First-principles data

palladium silver fluoride (PdAgF₄) (P2₁/c)
functional: PBEsol
volume: 14 Å³/atom

tantalum iridium silicide (TaIrSi) (Pnma), (110) surface, 9.7 Å film
functional: LDA
theoretical band gap: 0.0 eV